Simulation summary

PET-OMat-S (machine-learned potential) run on Sr2ZrMnO6 (space group P4/mmm) (remark: not the ground state; without LO-TO splitting) finished: highest-frequency Γ mode without LO–TO splitting = 739 cm⁻¹
PET-OMAD-S (machine-learned potential) run on Ga2Al2N3P (space group Pm) (remark: without LO-TO splitting) finished: highest-frequency Γ mode without LO–TO splitting = 733 cm⁻¹
PET-OMAD-S (machine-learned potential) run on rock-salt TaC (remark: without LO-TO splitting) finished: highest-frequency Γ mode without LO–TO splitting = 565 cm⁻¹
MACE-MPA-0 (machine-learned potential) run on Ga3RuC4 (space group Immm) (remark: without LO-TO splitting) finished: highest-frequency Γ mode without LO–TO splitting = 899 cm⁻¹